Simulation summary

## Ti6Ir7Al16 [Fm-3m, cubic]
LDA results
remark: doubtful
density of states N(E) averaged over approximately EF ± 0.4 eV: 0.471 states/eV per atom

## Cd5HgSe3Te3 [Cm], (010) surface, 13.4 Å film
r²SCAN results
valence band maximum below the vacuum level: 5.57 eV